{"formula": "hexagonal Ga5Mn6", "sg": "P63/mmc, hexagonal", "xc": "optPBE-vdW", "density of states within about 0.4 eV of the Fermi level [states/eV per atom]": 0.879, "spin polarisation near the Fermi level [%]": -19.00, "largest spin moment on one atom [μB]": 2.810}